DFT results

Compound, System, Method, Result
first intermediate in the aqueous cleavage of the Si-N bond of Si(NHSiH3)F2-NHSiH3 (a cluster model of silicon nitride) by acid hydrolysis with H3O⁺, "3 further explicit waters, etchant at 1 mol/L, associative path; at this point: adduct", ωB97M-V/SMD//B3LYP-D4, Si-N Wiberg bond order (bond to the leaving group) 0.52; intrinsic atomic orbital charge on the central Si 1.91 e; intrinsic atomic orbital charge on the leaving N -0.95 e; Si-O Wiberg bond order (new bond) 0.59
aqueous Si(NHSiH3)2F-NHSiH3, before any attack on the bond shown by the dash, ωB97M-V/SMD//B3LYP-D4, Si-N Wiberg bond order (bond to the leaving group) 0.79; intrinsic atomic orbital charge on the central Si 1.86 e; intrinsic atomic orbital charge on the leaving N -1.20 e; HOMO energy -10.020 eV; LUMO energy (may be a diffuse state) 0.860 eV
the third transition state in the aqueous cleavage of the Si-N bond of Si(NHSiH3)2F-NHSiH3 (a cluster model of silicon nitride) by HF, "3 further explicit waters, etchant at 1 mol/L, associative path; at this point: Si-N breaks", ωB97M-V/SMD//B3LYP-D4, Si-N Wiberg bond order (bond to the leaving group) 0.06; intrinsic atomic orbital charge on the central Si 1.93 e; intrinsic atomic orbital charge on the leaving N -1.03 e
the second intermediate in the aqueous cleavage of the Si-N bond of Si(NH2)2F-NHSiH3 (a cluster model of silicon nitride) by water (helped by ethylenediamine), "3 further explicit waters, etchant at 1 mol/L, associative path; at this point: adduct", ωB97M-V/SMD//B3LYP-D4, Si-N Wiberg bond order (bond to the leaving group) 0.70; intrinsic atomic orbital charge on the central Si 1.77 e; intrinsic atomic orbital charge on the leaving N -1.18 e; Si-O Wiberg bond order (new bond) 0.54
third intermediate in the aqueous cleavage of the Si-N bond of Si(NH2)F2-NHSiH3 (a cluster model of silicon nitride) by water (helped by H3PO4), "3 further explicit waters, etchant at 1 mol/L, associative path; at this point: adduct", ωB97M-V/SMD//B3LYP-D4, Si-N Wiberg bond order (bond to the leaving group) 0.48; intrinsic atomic orbital charge on the central Si 1.88 e; intrinsic atomic orbital charge on the leaving N -0.93 e
TS2 for cleavage of the Si–N bond of Si(NH₂)₂F–NHSiH₃ (silicon nitride cluster model) by aqueous H₃PO₄, "3 further explicit waters, etchant at 1 mol/L, associative path; at this point: 2 H transfers", ωB97M-V/SMD//B3LYP-D4, Si-N Wiberg bond order (bond to the leaving group) 0.80; intrinsic atomic orbital charge on the central Si 1.82 e; intrinsic atomic orbital charge on the leaving N -1.18 e
first intermediate in the aqueous cleavage of the Si-N bond of SiF3-N(SiH3)2 (a cluster model of silicon nitride) by two HF, "3 further explicit waters, etchant at 1 mol/L, its parts already together, associative path; at this point: adduct", ωB97M-V/SMD//B3LYP-D4, Si-N Wiberg bond order (bond to the leaving group) 0.75; intrinsic atomic orbital charge on the central Si 2.00 e; intrinsic atomic orbital charge on the leaving N -1.34 e
first transition state in the aqueous cleavage of the Si-N bond of Si(OH)3-N(SiH3)2 (a cluster model of silicon nitride) by HO2⁻ (keeping its O-O bond), "3 further explicit waters, etchant at 1 mol/L, associative path; at this point: Si-O forms", ωB97M-V/SMD//B3LYP-D4, Si-N Wiberg bond order (bond to the leaving group) 0.71; intrinsic atomic orbital charge on the central Si 1.85 e; intrinsic atomic orbital charge on the leaving N -1.34 e; Si-O Wiberg bond order (forming bond) 0.18
the first transition state in the aqueous cleavage of the Si-N bond of Si(OH)2F-NHSiH3 (a cluster model of silicon nitride) by OH⁻, "3 further explicit waters, etchant at 1 mol/L, associative path; at this point: Si-O forms and 2 H transfers", ωB97M-V/SMD//B3LYP-D4, Si-N Wiberg bond order (bond to the leaving group) 0.75; intrinsic atomic orbital charge on the central Si 1.89 e; intrinsic atomic orbital charge on the leaving N -1.20 e; Si-O Wiberg bond order (forming bond) 0.24
the second intermediate in the aqueous cleavage of the Si-N bond of Si(OH)3-NHSiH3 (a cluster model of silicon nitride) by NH2O⁻, "3 further explicit waters, etchant at 1 mol/L, associative path; at this point: adduct", ωB97M-V/SMD//B3LYP-D4, Si-N Wiberg bond order (bond to the leaving group) 0.38; intrinsic atomic orbital charge on the central Si 1.84 e; intrinsic atomic orbital charge on the leaving N -0.96 e
third intermediate in the aqueous cleavage of the Si-N bond of Si(NH2)2(OH)-N(SiH3)2 (a cluster model of silicon nitride) by HF2⁻, "3 further explicit waters, etchant at 1 mol/L, associative path; at this point: adduct", ωB97M-V/SMD//B3LYP-D4, Si-N Wiberg bond order (bond to the leaving group) 0.39; intrinsic atomic orbital charge on the central Si 1.78 e; intrinsic atomic orbital charge on the leaving N -1.12 e; Si-F Wiberg bond order (new bond) 0.54
fourth intermediate in the aqueous cleavage of the Si-N bond of Si(NH2)3-NHSiH3 (a cluster model of silicon nitride) by HF with H3O⁺, "3 further explicit waters, etchant at 1 mol/L, its parts already together, associative path; at this point: adduct", ωB97M-V/SMD//B3LYP-D4, Si-N Wiberg bond order (bond to the leaving group) 0.51; intrinsic atomic orbital charge on the central Si 1.78 e; intrinsic atomic orbital charge on the leaving N -0.96 e